{"formula": "InGaZnO4 quenched into the amorphous state at 3 K ps⁻¹", "case": "O atom (bonded to 1 In and 2 Ga; 2.94 Å from the defect) at an O vacancy (charge +2; the missing O was bonded to 1 In, 1 Ga and 1 Zn; nearest metals In at 2.1 Å, Ga at 2.4 Å, Zn at 2.7 Å, Ga at 3.6 Å and Ga at 3.7 Å)", "xc": "r2SCAN", "remark": "such values missed their lab check; a learned potential made the glass; includes a lasting rearrangement of the glass", "oxygen-17 quadrupolar coupling C_Q [MHz]": 5.57, "η (EFG)": 0.83}
{"formula": "amorphous In-Zn oxide (In:Zn = 1:2)", "case": "O atom (bonded to 2 In and 3 Zn at 1.96 to 2.46 Å), defect-free, quenched sample 7", "xc": "HSE06 on r2SCAN geometries", "remark": "such values missed their lab check; a learned potential made the glass", "oxygen-17 quadrupolar coupling C_Q [MHz]": -2.17}
{"formula": "amorphous In-Ga-Zn oxide (In:Ga:Zn = 1:4:1)", "case": "O atom (bonded to 1 In and 3 Ga; 3.68 Å from the defect) at interstitial H (charge +1; as a hydroxyl; nearest metals Ga at 2.4 Å, In at 2.8 Å, Ga at 2.8 Å, Ga at 3.0 Å and In at 3.1 Å)", "xc": "r2SCAN", "remark": "such values missed their lab check; a learned potential made the glass", "oxygen-17 quadrupolar coupling C_Q [MHz]": 3.24, "η (EFG)": 0.78}
{"formula": "amorphous oxide of In and Zn in the atomic ratio 1:5", "case": "O atom (bonded to 2 In and 2 Zn; 2.94 Å from the defect) at an O vacancy (charge 0; the missing O was bonded to 2 In and 2 Zn; nearest metals In at 1.5 Å, Zn at 2.0 Å, In at 2.5 Å, Zn at 2.5 Å and Zn at 3.3 Å)", "xc": "r2SCAN", "remark": "such values missed their lab check; a learned potential made the glass; includes a lasting rearrangement of the glass; the sign means little, as η is near 1", "oxygen-17 quadrupolar coupling C_Q [MHz]": -1.74, "η (EFG)": 0.92}
{"formula": "amorphous oxide of In and Ga in the atomic ratio 1:2", "case": "O atom (bonded to 3 Ga; 3.20 Å from the defect) at interstitial H (charge -1; as a hydroxyl; nearest metals Ga at 2.5 Å, Ga at 2.5 Å, Ga at 2.5 Å, Ga at 2.6 Å and In at 2.8 Å)", "xc": "r2SCAN", "remark": "such values missed their lab check; a learned potential made the glass; metals trap two of the electrons, and in HSE06 such forms are almost never as stable as charge +1; includes a lasting rearrangement of the glass", "oxygen-17 quadrupolar coupling C_Q [MHz]": 7.05, "η (EFG)": 0.45}
{"formula": "amorphous oxide of In and Zn in the atomic ratio 5:1", "case": "O atom (bonded to 4 In; 2.44 Å from the defect) at an O vacancy holding one H (charge +1; as H on metal; the missing O was bonded to 4 In; nearest metals In at 2.0 Å, In at 2.4 Å, In at 2.5 Å, In at 2.7 Å and Zn at 3.1 Å)", "xc": "HSE06 on r2SCAN geometries", "remark": "such values missed their lab check; a learned potential made the glass", "oxygen-17 quadrupolar coupling C_Q [MHz]": 2.52}
{"formula": "amorphous oxide of Ga and Zn in the atomic ratio 1:1", "case": "O atom (bonded to 1 Ga and 2 Zn; 3.27 Å from the defect) at an O vacancy with one H 4.0 Å away (charge -1; as H on metal; the missing O was bonded to 2 Ga and 2 Zn; the metals nearest to the vacant site are Ga at 1.3 Å, Zn at 1.8 Å, Zn at 2.1 Å, Zn at 3.2 Å and Zn at 3.4 Å)", "xc": "HSE06 on r2SCAN geometries", "remark": "such values missed their lab check; a learned potential made the glass; metals trap two of the electrons", "oxygen-17 quadrupolar coupling C_Q [MHz]": 4.09}
{"formula": "amorphous In-Ga oxide (In:Ga = 1:5)", "case": "O atom (bonded to 1 In and 2 Ga; 2.99 Å from the defect) at an O vacancy (charge 0; the missing O was bonded to 1 In and 2 Ga; nearest metals Ga at 1.3 Å, Ga at 1.8 Å, In at 2.4 Å, Ga at 3.3 Å and Ga at 3.6 Å)", "xc": "LAK on r2SCAN geometries", "remark": "such values missed their lab check; a learned potential made the glass", "oxygen-17 quadrupolar coupling C_Q [MHz]": 3.29}
{"formula": "amorphous oxide of Ga and Zn in the atomic ratio 5:1", "case": "O atom (bonded to 2 Ga at 1.79 Å), defect-free, quenched sample 8", "xc": "HSE06 on r2SCAN geometries", "remark": "such values missed their lab check; a learned potential made the glass; the sign means little, as η is near 1", "oxygen-17 quadrupolar coupling C_Q [MHz]": 4.53}
{"formula": "amorphous oxide of In and Ga in the atomic ratio 2:1", "case": "O atom (bonded to 4 In at 2.14 to 2.25 Å), defect-free, quenched sample 6", "xc": "HSE06 on r2SCAN geometries", "remark": "such values missed their lab check; a learned potential made the glass; the sign means little, as η is near 1", "oxygen-17 quadrupolar coupling C_Q [MHz]": 2.05}
{"formula": "amorphous 5:1:6 indium-gallium-zinc oxide", "case": "O atom (bonded to 1 In and 3 Zn; 2.91 Å from the defect) at an O vacancy with one H 2.7 Å away (charge -1; as H on metal; the missing O was bonded to 1 In and 3 Zn; the metals nearest to the vacant site are Zn at 1.6 Å, Zn at 1.8 Å, In at 2.0 Å, Zn at 2.2 Å and Zn at 3.1 Å)", "xc": "HSE06 on r2SCAN geometries", "remark": "such values missed their lab check; a learned potential made the glass; it may ionize in a larger cell; metals trap two of the electrons, and in HSE06 such forms are almost never as stable as charge +1", "oxygen-17 quadrupolar coupling C_Q [MHz]": 2.71}
{"formula": "amorphous oxide of In and Ga in the atomic ratio 1:1", "case": "O atom (bonded to 1 In and 2 Ga; 3.18 Å from the defect) at an O vacancy (charge +2; the missing O was bonded to 1 In and 2 Ga; nearest metals Ga at 1.8 Å, Ga at 2.3 Å, In at 2.5 Å, In at 3.1 Å and In at 3.4 Å)", "xc": "LAK on r2SCAN geometries", "remark": "such values missed their lab check; a learned potential made the glass", "oxygen-17 quadrupolar coupling C_Q [MHz]": -4.31}